First-principles data

| crystal | symmetry | case | theory | remark | result |
|---|---|---|---|---|---|
| Pt3CuAl2 | P4/mmm | (110) surface, 8.0 Å film | DFT-LDA | - | DOS near EF (about ±0.2 eV) 0.390 states/eV per atom |
| Au₃Sn₂Ge₂ (001) | C2/m, monoclinic | 18.7 Å thin film | rev-vdW-DF2 | - | DOS near EF (about ±0.2 eV) 0.382 states/eV per atom |
| TiIrZn₂ | F-43m, cubic | - | HSE | - | DOS near EF (about ±0.2 eV) 0.587 states/eV per atom; Fermi velocity averaged over the Fermi surface 4.267 10⁵ m/s |
| Ti4N3 | I4/mmm | (100) surface, 10.4 Å film | HISS | - | DOS near EF (about ±0.2 eV) 0.395 states/eV per atom |
| Cu8Sn | I4/mmm | (001) surface, 7.4 Å film | GGA-PBEsol | doubtful: the k-mesh, or the interpolation on it, may be too coarse | DOS near EF (about ±0.2 eV) 0.237 states/eV per atom |
| YbCu₂Si₂ | - | (100) film, approx. thickness 8 Å, Pt instead of the outermost Cu | HSE | - | DOS near EF (about ±0.2 eV) 0.480 states/eV per atom |
| Ti₂InN (11-20) | R3m, rhombohedral | 9.1 Å thin film | vdW-DF3-opt1 | - | DOS near EF (about ±0.2 eV) 0.638 states/eV per atom |
| IrCo₄Ni₃ | P3m1, trigonal | - | HSE | doubtful: the cells may be in different spin or electronic states, so their differences needn't come from the stated change | DOS near EF (about ±0.2 eV) 0.353 states/eV per atom; spin polarisation near the Fermi level -27.15 %; largest atomic spin magnetic moment 2.137 μB |
| RhO₂ (110) | Pa-3, cubic | 10.2 Å thin film | GGA-PBEsol | - | DOS near EF (about ±0.2 eV) 0.722 states/eV per atom |
| Mn2Co2SiGe | P-6m2 | - | vdW-DF2 | - | DOS near EF (about ±0.2 eV) 0.837 states/eV per atom; spin polarisation near the Fermi level -20.66 %; largest atomic spin magnetic moment 2.105 μB |
| Mg₆InBi₅ (010) | P-1, triclinic | 6.5 Å thin film | HSE | - | DOS near EF (about ±0.2 eV) 0.228 states/eV per atom |
| AuGa₂ (111) | Fm-3m, cubic | 3.5 Å thin film | r²SCAN | - | DOS near EF (about ±0.2 eV) 0.355 states/eV per atom |
| Sr₃Ca₄ | - | (101) film, film thickness ~9 Å, {710}-oriented with respect to the parent cubic axes, Y in place of the outermost Ca | GGA-PBEsol | - | DOS near EF (about ±0.2 eV) 1.933 states/eV per atom |
| La | - | (0001) film, about 15 Å thick, with Ce for the outermost La | GGA-PBEsol | doubtful | DOS near EF (about ±0.2 eV) 3.873 states/eV per atom |
| SrCa₂Al | - | (110) film, about 8 Å thick, orientation given in the ordered crystal's axes, with yttrium in place of the outermost calcium | AM05 | - | DOS near EF (about ±0.2 eV) 1.178 states/eV per atom |
| HfCo₆Zn₅ | - | (010) film, film thickness ~12 Å, {110}-oriented with respect to the parent cubic axes, Li in place of the outermost Zn | HISS | - | DOS near EF (about ±0.2 eV) 0.298 states/eV per atom; spin polarisation near the Fermi level 2.17 %; largest atomic spin magnetic moment 1.905 μB |
| V₇Si (100) | I4/mmm, tetragonal | 10.5 Å thin film | DFT-LDA | - | DOS near EF (about ±0.2 eV) 1.355 states/eV per atom |
| VW₈ (100) | I4/mmm, tetragonal | 9.4 Å thin film | r²SCAN | - | DOS near EF (about ±0.2 eV) 0.735 states/eV per atom |
| Pd₂Cu (001) | I4/mmm, tetragonal | 11.0 Å thin film | r²SCAN | doubtful | DOS near EF (about ±0.2 eV) 1.111 states/eV per atom |
| YPtPdIn (110) | F-43m, cubic | 11.8 Å thin film | r²SCAN | - | DOS near EF (about ±0.2 eV) 0.510 states/eV per atom |
| Y₃FeAg (010) | P2₁/m, monoclinic | 3.8 Å thin film | HSE | - | DOS near EF (about ±0.2 eV) 0.608 states/eV per atom |
| Hf3Ir2CuAl3 | P-62m | (10-10) surface, 12.4 Å film | DFT-LDA | doubtful | DOS near EF (about ±0.2 eV) 0.568 states/eV per atom |
| Mg7In2 | P-31m | - | r²SCAN | doubtful | DOS near EF (about ±0.2 eV) 0.313 states/eV per atom |
| BaMg | - | (101) film, approx. thickness 12 Å, La instead of the outermost Ba | LDA (VWN) | - | DOS near EF (about ±0.2 eV) 1.237 states/eV per atom |